First-principles data

At the ωB97M-V/SMD//B3LYP-D4 with no outer waters level, the aqueous conversion of [As(C3H3O4)2(OH)4]⁻ (octahedral, singlet, ligand bound by 2 carboxyl O, protonated at carboxyl O ×2) to [As(C3H2O4)(C3H3O4)(OH)3]⁻ (octahedral, singlet, ligand bound by 3 carboxyl O, protonated at carboxyl O) (balanced by liquid water; ligand, in any protonation state: malonate) (remark: not checked against measurements) shows a standard Gibbs energy change at 25 °C of -17.0 kJ/mol. At the PBE0-D3(BJ)/SMD//B3LYP-D4 with no outer waters level, the aqueous conversion of [Sr(C4H4O6)(OH)(H2O)5]⁻ (distorted pentagonal bipyramidal, singlet, ligand bound by 1 carboxyl O, protonated at alcohol O ×2) to [Sr(C4H4O6)(OH)(H2O)4]⁻ (capped octahedral, singlet, ligand bound by 2 carboxyl O, protonated at alcohol O ×2) (balanced by liquid water; ligand, in any protonation state: L-tartrate) (remark: not checked against measurements) shows a standard Gibbs energy change at 25 °C of 7.9 kJ/mol. According to r2SCAN-D4/SMD//B3LYP-D4 with no outer waters, the aqueous conversion of [Zr(C4H4O6)(OH)(H2O)4]⁺ (distorted pentagonal bipyramidal, singlet, ligand bound by 1 alcohol O and 1 carboxyl O, protonated at alcohol O and carboxyl O) to [Zr(C4H4O6)(OH)(H2O)3]⁺ (capped trigonal prismatic, singlet, ligand bound by 1 alcohol OH and 2 carboxyl O, protonated at alcohol O and coordinated alcohol O) (balanced by liquid water; ligand, in any protonation state: L-tartrate) (remark: not checked against measurements) has a standard Gibbs energy change at 25 °C of 12.2 kJ/mol. According to LC-ωPBE-D3(BJ)/SMD//B3LYP-D4 with no outer waters, the aqueous conversion of [Pd(C3H3O4)(H2O)3]⁺ (square planar, singlet, ligand bound by 1 carboxyl O, protonated at carboxyl O) to [Pd(C3H3O4)(H2O)2]⁺ (square planar, singlet, ligand bound by 2 carboxyl O, protonated at carboxyl O) (balanced by liquid water; ligand, in any protonation state: malonate) (remark: not checked against measurements) has a standard Gibbs energy change at 25 °C of 5.3 kJ/mol. According to LC-ωPBE-D3(BJ)/SMD//B3LYP-D4 with no outer waters, the aqueous conversion of [Ga(C8H4O4)(H2O)4]⁺ (octahedral, singlet, ligand bound by 2 carboxyl O) to [Ga(C8H5O4)(OH)(H2O)3]⁺ (trigonal bipyramidal, singlet, ligand bound by 1 carboxyl O, protonated at carboxyl O) (balanced by liquid water; ligand, in any protonation state: phthalate) (remark: not checked against measurements) has a standard Gibbs energy change at 25 °C of 15.8 kJ/mol. According to r2SCAN-D4/SMD//B3LYP-D4 with no outer waters, the aqueous conversion of [SbBr(OH)2(H2O)] (seesaw, singlet) to [SbBr(OH)2] (trigonal pyramidal, singlet) (H₂O(l) used to balance the equation) (remark: not checked against measurements) has a standard Gibbs energy change at 25 °C of -3.0 kJ/mol. At the r2SCAN-D4/SMD//B3LYP-D4 with no outer waters level, the aqueous conversion of [Ge(C9H6NO)(OH)3] (trigonal bipyramidal, singlet, ligand bound by 1 phenolic O and 1 ring N) to [Ge(C9H6NO)(OH)3(H2O)] (octahedral, singlet, ligand bound by 1 phenolic O and 1 ring N) (balanced by liquid water; ligand, in any protonation state: 8-hydroxyquinolinate) (remark: not checked against measurements) shows a standard Gibbs energy change at 25 °C of 13.7 kJ/mol. According to r2SCAN-D4/SMD//B3LYP-D4 with no outer waters, the aqueous conversion of [Cd(C2HO4)(H2O)5]⁺ (octahedral, singlet, ligand bound by 1 carboxyl O, protonated at carboxyl O) to [Cd(C2HO4)(H2O)4]⁺ (octahedral, singlet, ligand bound by 2 carboxyl O, protonated at carboxyl O) (balanced by liquid water; ligand, in any protonation state: oxalate) (remark: not checked against measurements) has a standard Gibbs energy change at 25 °C of -0.5 kJ/mol. At the ωB97M-V/SMD//B3LYP-D4 with no outer waters level, the aqueous conversion of [Zr(C2O4)2(OH)(H2O)3]⁻ (dodecahedral, singlet, ligand bound by 4 carboxyl O) to [Zr(C2O4)2(OH)(H2O)]⁻ (octahedral, singlet, ligand bound by 4 carboxyl O) (balanced by liquid water; ligand, in any protonation state: oxalate) (remark: not checked against measurements) shows a standard Gibbs energy change at 25 °C of 6.4 kJ/mol. According to r2SCAN-D4/SMD//B3LYP-D4 with no outer waters, the aqueous conversion of [Co(C2H4NO2)3]⁻ (octahedral, quartet, ligand bound by 3 amine N and 3 carboxyl O) to [Co(C2H4NO2)3(H2O)]⁻ (octahedral, quartet, ligand bound by 3 amine N and 2 carboxyl O) (balanced by liquid water; ligand, in any protonation state: glycinate) (remark: not checked against measurements) has a standard Gibbs energy change at 25 °C of 24.7 kJ/mol. At the ωB97M-V/SMD//B3LYP-D4 with no outer waters level, the aqueous conversion of [Sn(C10H12N2O8)(H2O)2] (square antiprismatic, singlet, ligand bound by 2 amine N and 4 carboxyl O) to [Sn(C10H12N2O8)(H2O)] (pentagonal bipyramidal, singlet, ligand bound by 2 amine N and 4 carboxyl O) (balanced by liquid water; ligand, in any protonation state: ethylenediaminetetraacetate) (remark: not checked against measurements) shows a standard Gibbs energy change at 25 °C of -19.4 kJ/mol. At the ωB97M-V/SMD//B3LYP-D4 with no outer waters level, the aqueous conversion of [In(C6H4O2)3]³⁻ (distorted octahedral, singlet, ligand bound by 6 phenolic O) to [In(C6H4O2)2(C6H5O2)(OH)]³⁻ (octahedral, singlet, ligand bound by 5 phenolic O, protonated at phenolic O) (balanced by liquid water; ligand, in any protonation state: catecholate) (remark: not checked against measurements) shows a standard Gibbs energy change at 25 °C of 25.5 kJ/mol.